Simulation summary

Within DFT (LDA), RhPd2Cu5 in I4/mmm, #139 (remark: doubtful: it includes the strain energy of another functional's geometry) is found to have a heat of formation of 0.03 eV per atom.
BaPd8P2 in C2/m was studied in DFT (r2SCAN), where its heat of formation equals -0.59 eV per atom.
Sr4Cu2Al3 in C2/m, #12 was studied in optPBE-vdW (remark: doubtful: it includes the strain energy of another functional's geometry), where its heat of formation equals -0.20 eV per atom.
Sc3GeS2 in P-3m1, #164 was studied in SG4 (remark: doubtful: it includes the strain energy of another functional's geometry), where its heat of formation equals -1.56 eV per atom.
Zr4RuRh in P4/mmm was studied in DFT (PBEsol), where its heat of formation equals -0.49 eV per atom.
Within DFT (r2SCAN), ZrTi2WN2 in Amm2, #38 is found to have a heat of formation of -1.11 eV per atom.
Sn6GaBi in P4/mmm, #123 was studied in PBEsol+D3 (remark: doubtful: it includes the strain energy of another functional's geometry), where its heat of formation equals 0.02 eV per atom.
Ag2TaPO6 in C2/m, #12 was studied in DFT (r2SCAN) (remark: doubtful: it includes the strain energy of another functional's geometry), where its heat of formation equals -2.02 eV per atom.
Within SCAN, Ba2HgAsSb in P21/m (remark: doubtful: it includes the strain energy of another functional's geometry) is found to have a heat of formation of -1.02 eV per atom.
Within AM05, Lu2Pt10AsP in I4/mmm (remark: doubtful: it includes the strain energy of another functional's geometry) is found to have a heat of formation of -0.76 eV per atom.
Within WC, BaAg2SiSe4 in I-42m (remark: doubtful: it includes the strain energy of another functional's geometry) is found to have a heat of formation of -0.76 eV per atom.
Mg3PtAl3Ge2 in P-62m, #189 was studied in PET-OMAD-S (machine-learned potential), where its heat of formation equals -0.47 eV per atom.
CaLa2CBi in P4/mmm, #123 was studied in r2SCAN+SOC, where its heat of formation equals -0.65 eV per atom.
MnFe4Co in P3m1, #156 was studied in GAM (remark: doubtful: it includes the strain energy of another functional's geometry), where its heat of formation equals 0.65 eV per atom.
Ru6Al5P in Immm, #71 was studied in SevenNet-l3i5 (machine-learned potential), where its heat of formation equals -0.72 eV per atom.
Hf2TaCo4Ge2Si2 in Imm2, #44 was studied in hybrid DFT (HSE06) (remark: doubtful: it includes the strain energy of another functional's geometry), where its heat of formation equals -0.50 eV per atom.